Calculated properties

- amorphous Fe84B10Co6: r2SCAN (remark: a learned potential made the glass) harmonic lattice specific heat C_V at 500 K 0.464 J g⁻¹ K⁻¹, harmonic lattice specific heat C_V at 600 K 0.470 J g⁻¹ K⁻¹
- amorphous In₂O₃-ZnO-SnO₂ (34.1 mol% SnO₂ and 22 mol% In₂O₃, balance ZnO): r2SCAN+rVV10 (remark: a learned potential made the glass) harmonic lattice specific heat C_V at 100 K 0.181 J g⁻¹ K⁻¹, harmonic lattice specific heat C_V at 150 K 0.260 J g⁻¹ K⁻¹, harmonic lattice specific heat C_V at 200 K 0.321 J g⁻¹ K⁻¹, harmonic lattice specific heat C_V at 250 K 0.366 J g⁻¹ K⁻¹, harmonic lattice specific heat C_V at 300 K 0.397 J g⁻¹ K⁻¹, harmonic lattice specific heat C_V at 400 K 0.437 J g⁻¹ K⁻¹
- amorphous Si₀.₉₃Al₀.₀₇O₁.₀₉N₀.₅₉: r2SCAN+rVV10 (remark: a learned potential made the glass) harmonic lattice specific heat C_V at 100 K 0.218 J g⁻¹ K⁻¹, harmonic lattice specific heat C_V at 150 K 0.372 J g⁻¹ K⁻¹, harmonic lattice specific heat C_V at 200 K 0.507 J g⁻¹ K⁻¹, harmonic lattice specific heat C_V at 250 K 0.622 J g⁻¹ K⁻¹, harmonic lattice specific heat C_V at 300 K 0.720 J g⁻¹ K⁻¹, harmonic lattice specific heat C_V at 400 K 0.868 J g⁻¹ K⁻¹
- amorphous Si₀.₇₅Ca₀.₂₅O₀.₆₈N₀.₇₁: r2SCAN+rVV10 (remark: a learned potential made the glass) harmonic lattice specific heat C_V at 500 K 0.922 J g⁻¹ K⁻¹, harmonic lattice specific heat C_V at 600 K 0.979 J g⁻¹ K⁻¹
- amorphous ZnO-WO₃-GeO₂ (molar ratio 67:20:13): r2SCAN+rVV10 (remark: a learned potential made the glass) harmonic lattice specific heat C_V at 500 K 0.491 J g⁻¹ K⁻¹, harmonic lattice specific heat C_V at 600 K 0.507 J g⁻¹ K⁻¹
- amorphous Te₅₅Ge₂₇Sb₁₈: r2SCAN+rVV10 (remark: a learned potential made the glass) harmonic lattice specific heat C_V at 500 K 0.221 J g⁻¹ K⁻¹, harmonic lattice specific heat C_V at 600 K 0.222 J g⁻¹ K⁻¹
- amorphous SiO₂-B₂O₃-Al₂O₃-GeO₂ (molar ratio 39.2:18.2:16.9:25.7): r2SCAN+rVV10 (remark: a learned potential made the glass) harmonic lattice specific heat C_V at 100 K 0.264 J g⁻¹ K⁻¹, harmonic lattice specific heat C_V at 150 K 0.401 J g⁻¹ K⁻¹, harmonic lattice specific heat C_V at 200 K 0.517 J g⁻¹ K⁻¹, harmonic lattice specific heat C_V at 250 K 0.614 J g⁻¹ K⁻¹, harmonic lattice specific heat C_V at 300 K 0.695 J g⁻¹ K⁻¹, harmonic lattice specific heat C_V at 400 K 0.817 J g⁻¹ K⁻¹
- amorphous Ge₃₉Te₃₃Se₂₈: r2SCAN+rVV10 (remark: a learned potential made the glass) harmonic lattice specific heat C_V at 100 K 0.199 J g⁻¹ K⁻¹, harmonic lattice specific heat C_V at 150 K 0.231 J g⁻¹ K⁻¹, harmonic lattice specific heat C_V at 200 K 0.246 J g⁻¹ K⁻¹, harmonic lattice specific heat C_V at 250 K 0.254 J g⁻¹ K⁻¹, harmonic lattice specific heat C_V at 300 K 0.258 J g⁻¹ K⁻¹, harmonic lattice specific heat C_V at 400 K 0.263 J g⁻¹ K⁻¹
- amorphous Ta39Nb31Hf18Ge12 oxide: r2SCAN+rVV10 (remark: a learned potential made the glass) harmonic lattice specific heat C_V at 100 K 0.148 J g⁻¹ K⁻¹, harmonic lattice specific heat C_V at 150 K 0.218 J g⁻¹ K⁻¹, harmonic lattice specific heat C_V at 200 K 0.273 J g⁻¹ K⁻¹, harmonic lattice specific heat C_V at 250 K 0.314 J g⁻¹ K⁻¹, harmonic lattice specific heat C_V at 300 K 0.346 J g⁻¹ K⁻¹, harmonic lattice specific heat C_V at 400 K 0.387 J g⁻¹ K⁻¹
- amorphous Cu₆₇Co₂₂P₁₁: r2SCAN (remark: a learned potential made the glass; the alloy has partly unmixed; some cells are partly ordered) harmonic lattice specific heat C_V at 500 K 0.412 J g⁻¹ K⁻¹, harmonic lattice specific heat C_V at 600 K 0.415 J g⁻¹ K⁻¹
- amorphous Si₀.₃₁C₀.₄H₀.₂₉ (1.736 g/cc): r2SCAN+rVV10 (remark: a learned potential made the glass) harmonic lattice specific heat C_V at 500 K 1.24 J g⁻¹ K⁻¹, harmonic lattice specific heat C_V at 600 K 1.34 J g⁻¹ K⁻¹
- amorphous Si₄₄C₂₆H₂₄O₆ (2.116 g/cc): r2SCAN+rVV10 (remark: a learned potential made the glass) harmonic lattice specific heat C_V at 100 K 0.231 J g⁻¹ K⁻¹, harmonic lattice specific heat C_V at 150 K 0.406 J g⁻¹ K⁻¹, harmonic lattice specific heat C_V at 200 K 0.568 J g⁻¹ K⁻¹, harmonic lattice specific heat C_V at 250 K 0.709 J g⁻¹ K⁻¹, harmonic lattice specific heat C_V at 300 K 0.827 J g⁻¹ K⁻¹, harmonic lattice specific heat C_V at 400 K 1.00 J g⁻¹ K⁻¹
- amorphous Te₆₈Sb₂₅Ge₇: r2SCAN+rVV10 (remark: a learned potential made the glass) harmonic lattice specific heat C_V at 100 K 0.172 J g⁻¹ K⁻¹, harmonic lattice specific heat C_V at 150 K 0.188 J g⁻¹ K⁻¹, harmonic lattice specific heat C_V at 200 K 0.195 J g⁻¹ K⁻¹, harmonic lattice specific heat C_V at 250 K 0.198 J g⁻¹ K⁻¹, harmonic lattice specific heat C_V at 300 K 0.200 J g⁻¹ K⁻¹, harmonic lattice specific heat C_V at 400 K 0.202 J g⁻¹ K⁻¹
- amorphous Hf66Si25Al9 oxide: r2SCAN+rVV10 (remark: a learned potential made the glass) harmonic lattice specific heat C_V at 100 K 0.132 J g⁻¹ K⁻¹, harmonic lattice specific heat C_V at 150 K 0.199 J g⁻¹ K⁻¹, harmonic lattice specific heat C_V at 200 K 0.253 J g⁻¹ K⁻¹, harmonic lattice specific heat C_V at 250 K 0.295 J g⁻¹ K⁻¹, harmonic lattice specific heat C_V at 300 K 0.328 J g⁻¹ K⁻¹, harmonic lattice specific heat C_V at 400 K 0.373 J g⁻¹ K⁻¹
- amorphous TiO₂-Al₂O₃-HfO₂ (molar ratio 47.9:19.8:32.3): r2SCAN+rVV10 (remark: a learned potential made the glass) harmonic lattice specific heat C_V at 500 K 0.579 J g⁻¹ K⁻¹, harmonic lattice specific heat C_V at 600 K 0.603 J g⁻¹ K⁻¹
- amorphous Hf64Si20Zr16 oxynitride with 12% N: r2SCAN+rVV10 (remark: a learned potential made the glass) harmonic lattice specific heat C_V at 100 K 0.129 J g⁻¹ K⁻¹, harmonic lattice specific heat C_V at 150 K 0.194 J g⁻¹ K⁻¹, harmonic lattice specific heat C_V at 200 K 0.246 J g⁻¹ K⁻¹, harmonic lattice specific heat C_V at 250 K 0.286 J g⁻¹ K⁻¹, harmonic lattice specific heat C_V at 300 K 0.316 J g⁻¹ K⁻¹, harmonic lattice specific heat C_V at 400 K 0.357 J g⁻¹ K⁻¹
- amorphous Ge32Sb16Se31Te21: r2SCAN+rVV10 (remark: a learned potential made the glass) harmonic lattice specific heat C_V at 100 K 0.200 J g⁻¹ K⁻¹, harmonic lattice specific heat C_V at 150 K 0.231 J g⁻¹ K⁻¹, harmonic lattice specific heat C_V at 200 K 0.244 J g⁻¹ K⁻¹, harmonic lattice specific heat C_V at 250 K 0.251 J g⁻¹ K⁻¹, harmonic lattice specific heat C_V at 300 K 0.256 J g⁻¹ K⁻¹, harmonic lattice specific heat C_V at 400 K 0.260 J g⁻¹ K⁻¹
- amorphous Si₀.₄N₀.₃₅H₀.₂₅ (2.355 g/cc): r2SCAN+rVV10 (remark: a learned potential made the glass) harmonic lattice specific heat C_V at 500 K 1.10 J g⁻¹ K⁻¹, harmonic lattice specific heat C_V at 600 K 1.18 J g⁻¹ K⁻¹
- amorphous Hf74La26 oxynitride with 27% N: r2SCAN+rVV10 (remark: a learned potential made the glass) harmonic lattice specific heat C_V at 100 K 0.123 J g⁻¹ K⁻¹, harmonic lattice specific heat C_V at 150 K 0.175 J g⁻¹ K⁻¹, harmonic lattice specific heat C_V at 200 K 0.215 J g⁻¹ K⁻¹, harmonic lattice specific heat C_V at 250 K 0.245 J g⁻¹ K⁻¹, harmonic lattice specific heat C_V at 300 K 0.266 J g⁻¹ K⁻¹, harmonic lattice specific heat C_V at 400 K 0.293 J g⁻¹ K⁻¹
- amorphous Zr₀.₆₇Si₀.₃₃O₁.₄₁N₀.₄: r2SCAN+rVV10 (remark: a learned potential made the glass) harmonic lattice specific heat C_V at 100 K 0.184 J g⁻¹ K⁻¹, harmonic lattice specific heat C_V at 150 K 0.291 J g⁻¹ K⁻¹, harmonic lattice specific heat C_V at 200 K 0.377 J g⁻¹ K⁻¹, harmonic lattice specific heat C_V at 250 K 0.443 J g⁻¹ K⁻¹, harmonic lattice specific heat C_V at 300 K 0.495 J g⁻¹ K⁻¹, harmonic lattice specific heat C_V at 400 K 0.565 J g⁻¹ K⁻¹
- amorphous Al₂O₃-B₂O₃-ZrO₂ (molar ratio 47.6:42.9:9.5): r2SCAN+rVV10 (remark: a learned potential made the glass) harmonic lattice specific heat C_V at 500 K 1.03 J g⁻¹ K⁻¹, harmonic lattice specific heat C_V at 600 K 1.10 J g⁻¹ K⁻¹
- amorphous Al91Si9 oxide: r2SCAN+rVV10 (remark: a learned potential made the glass) harmonic lattice specific heat C_V at 100 K 0.218 J g⁻¹ K⁻¹, harmonic lattice specific heat C_V at 150 K 0.391 J g⁻¹ K⁻¹, harmonic lattice specific heat C_V at 200 K 0.546 J g⁻¹ K⁻¹, harmonic lattice specific heat C_V at 250 K 0.675 J g⁻¹ K⁻¹, harmonic lattice specific heat C_V at 300 K 0.778 J g⁻¹ K⁻¹, harmonic lattice specific heat C_V at 400 K 0.922 J g⁻¹ K⁻¹
- amorphous B₀.₅₈Ca₀.₃₇Al₀.₀₅O₀.₆N₀.₄₇: r2SCAN+rVV10 (remark: a learned potential made the glass) harmonic lattice specific heat C_V at 500 K 1.04 J g⁻¹ K⁻¹, harmonic lattice specific heat C_V at 600 K 1.10 J g⁻¹ K⁻¹
- amorphous Mo47N33Ti20: r2SCAN (remark: a learned potential made the glass) harmonic lattice specific heat C_V at 500 K 0.389 J g⁻¹ K⁻¹, harmonic lattice specific heat C_V at 600 K 0.398 J g⁻¹ K⁻¹
- amorphous Hf39Zr36La25 oxide: r2SCAN+rVV10 (remark: a learned potential made the glass) harmonic lattice specific heat C_V at 100 K 0.144 J g⁻¹ K⁻¹, harmonic lattice specific heat C_V at 150 K 0.214 J g⁻¹ K⁻¹, harmonic lattice specific heat C_V at 200 K 0.268 J g⁻¹ K⁻¹, harmonic lattice specific heat C_V at 250 K 0.307 J g⁻¹ K⁻¹, harmonic lattice specific heat C_V at 300 K 0.335 J g⁻¹ K⁻¹, harmonic lattice specific heat C_V at 400 K 0.369 J g⁻¹ K⁻¹
- amorphous Fe79B13P8: r2SCAN (remark: a learned potential made the glass) harmonic lattice specific heat C_V at 100 K 0.240 J g⁻¹ K⁻¹, harmonic lattice specific heat C_V at 150 K 0.338 J g⁻¹ K⁻¹, harmonic lattice specific heat C_V at 200 K 0.396 J g⁻¹ K⁻¹, harmonic lattice specific heat C_V at 250 K 0.431 J g⁻¹ K⁻¹, harmonic lattice specific heat C_V at 300 K 0.453 J g⁻¹ K⁻¹, harmonic lattice specific heat C_V at 400 K 0.478 J g⁻¹ K⁻¹
- amorphous Al₀.₆Si₀.₃₂B₀.₀₈O₀.₆₆N₀.₆₆: r2SCAN+rVV10 (remark: a learned potential made the glass) harmonic lattice specific heat C_V at 500 K 1.01 J g⁻¹ K⁻¹, harmonic lattice specific heat C_V at 600 K 1.07 J g⁻¹ K⁻¹
- amorphous Se₅₇As₄₃: r2SCAN+rVV10 (remark: a learned potential made the glass) harmonic lattice specific heat C_V at 500 K 0.317 J g⁻¹ K⁻¹, harmonic lattice specific heat C_V at 600 K 0.319 J g⁻¹ K⁻¹
- amorphous Si₀.₅₁Al₀.₄₉O₁.₄₆N₀.₂: r2SCAN+rVV10 (remark: a learned potential made the glass) harmonic lattice specific heat C_V at 100 K 0.238 J g⁻¹ K⁻¹, harmonic lattice specific heat C_V at 150 K 0.400 J g⁻¹ K⁻¹, harmonic lattice specific heat C_V at 200 K 0.540 J g⁻¹ K⁻¹, harmonic lattice specific heat C_V at 250 K 0.658 J g⁻¹ K⁻¹, harmonic lattice specific heat C_V at 300 K 0.755 J g⁻¹ K⁻¹, harmonic lattice specific heat C_V at 400 K 0.897 J g⁻¹ K⁻¹
- amorphous In6Se94: r2SCAN+rVV10 (remark: a learned potential made the glass) harmonic lattice specific heat C_V at 100 K 0.226 J g⁻¹ K⁻¹, harmonic lattice specific heat C_V at 150 K 0.262 J g⁻¹ K⁻¹, harmonic lattice specific heat C_V at 200 K 0.280 J g⁻¹ K⁻¹, harmonic lattice specific heat C_V at 250 K 0.289 J g⁻¹ K⁻¹, harmonic lattice specific heat C_V at 300 K 0.294 J g⁻¹ K⁻¹, harmonic lattice specific heat C_V at 400 K 0.300 J g⁻¹ K⁻¹
- amorphous Zr90Ta10 oxide: r2SCAN+rVV10 (remark: a learned potential made the glass) harmonic lattice specific heat C_V at 500 K 0.511 J g⁻¹ K⁻¹, harmonic lattice specific heat C_V at 600 K 0.528 J g⁻¹ K⁻¹
- amorphous GeO₂-Ga₂O₃-Ta₂O₅ (molar ratio 84.4:10.4:5.2): r2SCAN+rVV10 (remark: a learned potential made the glass) harmonic lattice specific heat C_V at 500 K 0.561 J g⁻¹ K⁻¹, harmonic lattice specific heat C_V at 600 K 0.585 J g⁻¹ K⁻¹